Q: What does CCSD(T)//ωB97X-D3(BJ) give for CH2FCHF → CH2FCH + F (gas phase) (parent molecule: 1,2-difluoroethyl radical) (remark: not checked against measurements; a ground state's spin is unsure)?
A: The bond strength (BDE, 0 K) is 5.16 eV.

Task: estimate the B2GP-PLYP-D3(BJ)//ωB97X-D3(BJ) result for the gas-phase dissociation SbHMe2 → SbMe2 + H (remark: not checked against measurements).
Answer: bond strength (BDE, 0 K) 2.72 eV

Task: estimate the CCSD(T)//ωB97X-D3(BJ) result for the gas-phase dissociation SiH2(OEt) → SiH2 + OEt (remark: not checked against measurements; a structure keeps a stray imaginary mode).
Answer: bond strength (BDE, 0 K) 3.72 eV

Task: estimate the ωB97M-V//ωB97X-D3(BJ) result for the gas-phase dissociation Mo(O)EtCl → MoEtCl + O (remark: not checked against measurements; a ground state's spin is unsure).
Answer: bond strength (BDE, 0 K) 6.25 eV